{"compound": "Cu3Sn", "system": "(0001) film, about 8 Å thick", "method": "LDA", "density of states within about 0.2 eV of the Fermi level [states/eV per atom]": 0.279}
{"compound": "cubic AlNiCoTa", "space_group": "F4̄3m", "system": "(110) surface, 6.3 Å film", "method": "r2SCAN", "density of states within about 0.2 eV of the Fermi level [states/eV per atom]": 0.616}
{"compound": "monoclinic ordered Hf₀.₅Ti₂.₅VN₂", "space_group": "Pm", "system": "neutral titanium vacancy (site 3 of 5), 36-atom cell, from the pure elements", "method": "r2SCAN", "defect formation energy [eV]": 3.79}
{"compound": "orthorhombic SnGa₃La₄", "space_group": "Pmm2", "system": "zinc substitutional on gallium (site 1 of 3), 1 in 12", "method": "PET-OMAD-S (machine-learned potential)", "substitution energy [eV]": 0.67}